Simulation summary

crystal  case  theory  remark  result
CH$_{3}$OH* → CH$_{2}$OH* + H* on ethylbenzene-precovered Ru(0001) (1.3 molecules/nm²)  1.59 nm² cell, PhEt: ethylbenzene  rev-vdW-DF2  not checked against measurements  ΔE$_{rxn}$ (species adsorbed separately) -0.29 eV
Si(110) with a single hydrogen atom chemisorbed on each first-layer silicon atom  etch step (*Si)(*SiH)2SiH + H(g) → (*SiH)2SiH2 + *Si• (H• breaking the Si-Si back bond), cell area 1.25 nm²  HSE06-D3(BJ)//r²SCAN+rVV10  not checked against measurements  product energy minus the sum of the isolated reactant energies -0.87 eV
surface reaction CCO_ads → C2_ads + O_ads on single-crystal Mo(110)  -  rev-vdW-DF2  not checked against measurements  ΔE$_{rxn}$ (species adsorbed separately) -2.17 eV
reaction ScCp2* + AlH3Cl* → ScHCp2* + AlH2Cl* on Al/Sc-terminated Al3Sc(111)  -  optB88-vdW//rev-vdW-DF2  this method puts whole depositions too far uphill  ΔE$_{rxn}$ (species adsorbed separately) -0.38 eV